dried amorphous SiO₂ substrate with exposed, strained silicon sites and 1.4 × 10¹⁴ free OH groups per cm², N atom (bonded to 2 H and N) of intact adsorbed N2H4, coverage 0.69 per nm² | HSE06 ΔSCF on r²SCAN+rVV10 geometries (remark: not checked against measurements; one small patch, and a learned potential made the glass; the surface is metastable, as it has a lower form) | N 1s core-electron binding energy shift (ΔCEBE) relative to N bound to 2 H and N in an isolated N₂H₄ molecule: 1.13 eV
surface-hydroxylated m-HfO₂(1̄11) (2.3 OH_t and 2.3 OH_br per nm²), N atom (in C6H17HfN2; bonded to 2 C and Hf) of the adsorbed product of the step O-Hf(NEtMe)3* → O-HfH(NEtMe)2* + MeN=CHMe (earlier: Hf(NEtMe)4 binds at O-H and loses NEtMe as HNEtMe), coverage 0.76 per nm² | r²SCAN ΔSCF on r²SCAN+rVV10 geometries (remark: not checked against measurements; the product may have lower forms) | XPS chemical shift of N 1s referenced to N bonded to 2 C and one Hf in TEMAHf vapor: -0.25 eV | initial-state component of the N 1s XPS chemical shift relative to nitrogen bonded to 2 C and Hf in gaseous tetrakis(ethylmethylamido)hafnium: 0.55 eV | N 1s final-state shift vs. N bonded to 2 C and Hf in TEMAHf vapor: -0.80 eV
beta-Si3N4 (space group P63/m), O on N's site next to Si on N's site, charge 0, on the N site with 3 Si at 1.73 to 1.74 Å, atom: N with 3 Si at 1.72 to 1.75 Å, 2.8 Å from the defect | r²SCAN ΔSCF (remark: such values missed their lab check) | N 1s binding energy shift with respect to the corresponding site in the pristine bulk: 0.31 eV | N 1s core-level shift with respect to the site-averaged pristine bulk value: 0.41 eV | initial-state contribution to the N 1s core-level shift relative to the same site in the perfect crystal: 0.31 eV | screening contribution to the N 1s binding-energy shift with respect to the corresponding site in the pristine crystal: 0.00 eV
AlN, pair made of substitutional boron on the aluminum site and a nitrogen vacancy, charge +1, atom: N with 1 B at 1.53 Å and 3 Al at 1.96 to 1.98 Å, 1.5 Å from the defect | HSE06 ΔSCF on r²SCAN geometries (remark: such values missed their lab check) | binding-energy shift of the N 1s photoemission peak from its position in the defect-free material: 1.29 eV